{"compound": "RbMnC3N3", "space_group": "Fm-3m", "method": "PBEsol", "density of states within about 0.4 eV of the Fermi energy [states/eV per atom]": 0.233, "spin polarization around the Fermi energy [%]": -90.49, "largest local magnetic moment (spin contribution) [μ_B]": 1.441}
{"compound": "GaSCl", "space_group": "R3m", "method": "HSE06+D3", "crystal density [g/cm3]": 3.176, "⟨d_NN⟩ [angstrom]": 2.186, "lattice parameter a [angstrom]": 3.644, "c [angstrom]": 18.71, "Ga-site bond length averaged over the 4 nearest neighbours [angstrom]": 2.270}
{"compound": "TiPt₂Al", "space_group": "P4/mmm", "system": "(001) plane strained biaxially by -3%", "method": "PBEsol", "remark": "without LO-TO splitting", "highest phonon wavenumber at q = 0 (without LO–TO splitting) [1/cm]": 360}
{"compound": "CSi5", "space_group": "C222", "system": "+3% biaxial strain in the (010) plane", "method": "HSE06", "calculated energy band gap [eV]": 0.54}
{"compound": "KMnCl₃", "space_group": "Pm3̄m", "system": "(111) plane strained biaxially by -3%, remaining dimensions unchanged", "method": "HSE06", "largest local magnetic moment (spin contribution) [μ_B]": 4.523, "average in-plane stress (tensile positive) [GPa]": -2.748, "expt.": "unstrained KMnCl3 (α, Pnma): ordered moment 4.6 μB (for Mn)"}
{"compound": "ZrFeOs₂B₂", "space_group": "Cmmm", "system": "120-degree spiral spin configuration", "method": "HSE06", "density of states within about 0.4 eV of the Fermi energy [states/eV per atom]": 0.300, "largest local magnetic moment (spin contribution) [μ_B]": 2.331}
{"compound": "Ta₃NiO₈", "space_group": "Cm", "method": "MACE-MPA-0 (machine-learned potential)", "incompressibility [GPa]": 153}
{"compound": "Al₃BiTe₂", "space_group": "I4/mmm", "method": "HSE06", "remark": "doubtful: it includes the strain energy of another functional's geometry", "E_form [eV atom⁻¹]": -0.14}